DFT results

Crystal, System, Method, Remark, Result
OH-terminated amorphous SiO2 (4.1 OH nm⁻²), "reaction Ru(PhEt)(Et-chd) → Ru(PhEt)* + Et-chd (Ru(PhEt)(Et-chd) = (1-ethyl-1,4-cyclohexadiene)(ethylbenzene)ruthenium) at a full inhibitor layer of (dimethylamino)trimethylsilane (bound by SiMe3(NMe2) + H* → SiC3H9* + C2H7N; 2.8 per nm²), less one molecule per cell,, supercell area of 1.45 nm²", HSE06-D3(BJ)//r2SCAN+rVV10, "not checked against measurements; from a constrained structure, not a true saddle; one patch of a glass that a learned potential made; the constraint may raise the top; the slab has a lower form; the top is only rough", "apparent barrier (transition state vs. separated reactants) 2.24 eV; transition-state energy relative to the adsorbed state 3.18 eV; TS energy on the inhibited surface relative to that on the uninhibited surface, each at its best site 1.88 eV"
clean Ru(0001), "reaction MoCl5 → MoCl4* + Cl* at a full inhibitor layer of bis(dimethylamino)dimethylsilane (bound by SiMe2(NMe2)2 → SiC6H17N2* + ½ H2; 1.9 per nm²), less one molecule per cell,, supercell area of 1.57 nm²", optB88-vdW//r2SCAN+rVV10, not checked against measurements, "apparent barrier (transition state vs. separated reactants) -5.21 eV; transition-state energy relative to the adsorbed state 0.07 eV; TS energy on the inhibited surface relative to that on the uninhibited surface, each at its best site -0.25 eV; reaction energy with the products still adsorbed, referenced to the separated reactants -5.55 eV"
amorphous Al2O3 with 7.2 OH per nm², "reaction Ru(tmm)(CO)3 → Ru(tmm)(CO)2* + CO (Ru(tmm)(CO)3 = tricarbonyl(trimethylenemethane)ruthenium) at a full inhibitor layer of ethanol (bound by EtOH + OH* → C2H5O* + H2O; 5.4 per nm²), 1.11 nm² cell", ωB97M-V//r2SCAN+rVV10, "not checked against measurements; from a constrained structure, not a true saddle; one patch of a glass that a learned potential made; the slab has a lower form", "apparent barrier (transition state vs. separated reactants) 3.90 eV; transition-state energy relative to the adsorbed state 4.55 eV; TS energy on the inhibited surface relative to that on the uninhibited surface, each at its best site 3.19 eV"
bare Cu(111), "reaction [C4H9O3P]H* + Ru(EtCp)2 → [C4H9O3P]Ru(EtCp)* + EtCpH (Ru(EtCp)2 = bis(ethylcyclopentadienyl)ruthenium) at a full inhibitor layer of butylphosphonic acid (bound by BuPO3H2 → PC4H10O3* + ½ H2; 5.4 per nm²), 1.48 nm² cell", rev-vdW-DF2//r2SCAN+rVV10, "not checked against measurements; from a constrained structure, not a true saddle", apparent barrier (transition state vs. separated reactants) 6.41 eV; transition-state energy relative to the adsorbed state 6.93 eV